Simulation summary

We ran LAK with a full core hole on r2SCAN geometries on an O atom (neighbours Zn at 1.97 Å (which has 4 O), Zn at 1.97 Å (4 O), Zn at 2.05 Å (4 O), In at 2.20 Å (6 O)) in a-InGaZnO4 cooled at a rate of 270 × 10¹² K/s (pristine structure from quench run 4, 1 eV line broadening, absolute energy scale set by the measured peak of ZnO) (remark: not checked against measurements; a learned potential made the glass) and found that its X-ray absorption cross-section σ at O K-edge peak 1 of 3 is 1.09 Mb, its O K-edge XAS peak cross-section (peak 2 of 3) is 0.77 Mb and its σ_peak (O K-edge XAS, peak 3 of 3) is 0.44 Mb.